DFT results

Within GGA-PBE, Sr substituting for K in KSb2 (C2/m) (8.33% Sr) is found to have a calculated energy gap between occupied and unoccupied states of 0.000 eV.